| formula | space group | system | functional | remark | result | experiment |
|---|---|---|---|---|---|---|
| intermetallic In$_{3}$SnBi | C2/m | - | SOGGA11 | doubtful | density of states within about 0.4 eV of the Fermi level 0.462 states/eV per atom | - |
| iron titanium oxide FeTi$_{2}$O$_{5}$ | P$\bar{1}$ | substitutional F on the O site (next to 2 Fe and 2 Ti), 1 in 20 | DFT (PBEsol) | doubtful: it relaxed to a cell whose proportions differ from the given one's by over 8% | net spin moment of the cell 0.543 μB; largest spin moment on one atom 3.342 μB | - |
| rubidium tin indium chloride RbSnInCl$_{6}$ | P312 | (11$\bar{2}$0) slab, 3.5 Å film | optB88-vdW | - | electron affinity 3.9 eV | - |
| CdSiSb$_{2}$ | - | (110)-oriented film, about 9 Å thick (on the ordered crystal's own axes), with P for the outermost Sb | SG4 | - | calculated band gap 0.5 eV | - |
| HgZn2S2Te | P3m1 | neutral Hg vacancy, 24-atom cell, from the pure elements | DFT (PBEsol) | doubtful | formation energy 1.7 eV | - |
| SiTe | C2 | - | HSEsol | - | calculated band gap 0.8 eV | SiTe (amorphous): optical gap 1.24 eV (mobility edge to mobility edge transition, pump-probe reflectivity) |
| RbGeFBr$_{2}$ | P2$_{1}$/m | neutral Br vacancy, 40-atom cell | r²SCAN+D3(BJ) | doubtful: the result may have an error that comes from the set-up or the analysis | largest spin moment on one atom 0.122 μB | - |
| intermetallic Ba$_{3}$Zn$_{2}$SnPb$_{3}$ | Cm | - | DFT (PBEsol) | - | density of states within about 0.4 eV of the Fermi level 0.335 states/eV per atom | - |
| sodium copper arsenide Na$_{2}$CuAs | Cmcm | - | DFT (PBEsol) | - | formation energy -0.3 eV per atom | - |
| Sr6AlSb2 | P-62m | (10-10) surface, 7.5 Å film | r2SCAN meta-GGA | - | density of states within about 0.2 eV of the Fermi level 0.475 states/eV per atom | - |
| Ca$_{5}$As$_{4}$P$_{4}$ (010) surface | C2/m | 12.1 Å film | r2SCAN meta-GGA | - | surface energy 0.6 J/m² | - |
| BaYAgSSe$_{2}$ | Cmcm | - | HSE06 hybrid DFT | - | volume 26 Å³ per atom | - |
| PbBi$_{2}$Te$_{3}$Se | Pm | - | r²SCAN+rVV10 | - | volume 33 Å³ per atom | - |
| TaVGe | P4/nmm | neutral Ge vacancy, 24-atom cell, from the pure elements | PET-OMat-S (machine-learned potential) | - | formation energy 3.1 eV | - |
| Ca$_{2}$Cu$_{4}$SiGe | P$\bar{3}$m1 | - | PET-OMAD-S (machine-learned potential) | without LO-TO splitting | highest zone-center phonon 330 cm⁻¹ | - |
| CuSbSe | Pmn2$_{1}$ | - | PET-MAD-S 1.6 (machine-learned potential) | - | shear modulus (Hill average) 18.01 GPa; Young's modulus (Hill average) 49.64 GPa; Poisson's ratio (Hill average) 0.378; longitudinal speed of sound in a polycrystal 3.667 km/s; transverse speed of sound in a polycrystal 1.622 km/s; elastic Debye temperature 196.4 K | - |
| Ga$_{6}$PSb$_{3}$As$_{2}$ | C2 | - | HSE06 hybrid DFT | - | calculated band gap 0.7 eV | - |
| gallium vanadium oxide GaVO$_{4}$ | C2/m | (001) slab, 18.6 Å film | r2SCAN meta-GGA | - | ionization energy 7.2 eV | - |
| Li$_{2}$AlGaSeTe$_{3}$ | P1 | - | DFT (PBEsol) | - | longitudinal speed of sound in a polycrystal 3.414 km/s; transverse speed of sound in a polycrystal 1.762 km/s; elastic Debye temperature 193.9 K | - |
| Hf$_{4}$S$_{2}$Se$_{5}$Te | Pm | substitutional Bi on the Se site (site 4 of 5), 1 in 20 | BEEF-vdW | doubtful: it includes the strain energy of another functional's geometry | substitution energy 2.8 eV | - |
| BaSrCo3O5 | Imm2 | - | PET-OMat-S (machine-learned potential) | - | transverse speed of sound in a polycrystal 2.869 km/s; elastic Debye temperature 397.1 K | - |
| yttrium nitride Y$_{3}$N$_{2}$ | R$\bar{3}$m | neutral Y vacancy (3-fold site), 35-atom cell | HSE06 hybrid DFT | - | density of states within about 0.4 eV of the Fermi level 0.433 states/eV per atom | - |
| intermetallic Rh$_{5}$Cu$_{2}$ | Immm | - | r²SCAN+D3(BJ) | - | volume 13 Å³ per atom | - |
| palladium zinc fluoride PdZnF$_{6}$ | R$\bar{3}$ | (11$\bar{2}$0) slab, 12.5 Å film | r²SCAN+D3(BJ) | - | surface energy 0.9 J/m² | - |